First-principles data

Compound & Symmetry & Functional & Result \\
\hline
Ta2VW5 & I4/mmm & r2SCAN & bare Drude plasma energy 7.16 eV; −Re(ε)/Im(ε) at a wavelength of 633 nm 0.08; αs (opaque sample) 36 %; fraction of daylight transmitted by a 10-nm-thick film 20 %; hyperbolic bandwidth 0.00 eV; mean imaginary dielectric constant ε₂ due to interband transitions at wavelengths of 800 to 2500 nm 30 \\
Mg2Ir2Ge & P4/mbm & r2SCAN & bare Drude plasma energy 4.66 eV; minimum unscreened ħω_p over polarizations 3.47 eV; lowest plasmon energy 14.45 eV; αs (opaque sample) 47 %; fraction of daylight transmitted by a 10-nm-thick film 25 %; hyperbolic bandwidth 0.64 eV \\